Calculated properties

optPBE-vdW run on TaOCl2Br (C2/m), Cl-site Te (2-fold site), 1 in every 12 substituted finished: substitution energy = 2.86 eV
DFT-PBEsol run on BaLaAu2Zn2 (P-3m1), Zn-site In, 1 in every 8 substituted finished: substitution energy = -0.08 eV
rVV10 run on ordered In1.5Al0.5Se3 (Cm), Se-site P (site 2 of 6), 1 in every 18 substituted finished: substitution energy = 1.95 eV
vdW-DF2 run on Y3ScPt12 (P4/mmm), Y-site Ca (site 2 of 2), 1 in every 6 substituted (remark: doubtful: it includes the strain energy of another functional's geometry) finished: substitution energy = 1.23 eV
r2SCAN+rVV10 run on K2PbSn2Se4 (C2/m), Sn-site Sb, 1 in every 12 substituted (remark: doubtful) finished: substitution energy = 1.22 eV
DFT-r2SCAN run on Cu2CdGeSTe3 (Cm), Te-site P (site 1 of 2), 1 in every 12 substituted finished: substitution energy = 0.66 eV
DFT (LDA) run on In4Ga2N5As (P1), Ga-site Pb (4-fold site), 1 in every 4 substituted (remark: doubtful: it includes the strain energy of another functional's geometry) finished: substitution energy = 1.85 eV
OFR2 run on MgSc2CSb (P2/m), C-site Si, 1 in every 6 substituted (remark: doubtful: it includes the strain energy of another functional's geometry) finished: substitution energy = 2.35 eV
DFT-HSE06 run on TiTa2 (I4/mmm), Ta-site Sn, 1 in every 18 substituted (remark: doubtful: it includes the strain energy of another functional's geometry) finished: substitution energy = -1.66 eV
DFT-PBEsol run on Ti5Se4 (I4/m), Ti-site Pt (12-fold site), 1 in every 15 substituted finished: substitution energy = 0.27 eV
OFR2 run on TiNb2Ga2 (P4/mbm), Ti-site Ta, 1 in every 6 substituted (remark: doubtful: it includes the strain energy of another functional's geometry) finished: substitution energy = -0.03 eV
DFT-r2SCAN run on InAl3N2P2 (Pm), Si substituting for In, 1 in 4 finished: substitution energy = -0.25 eV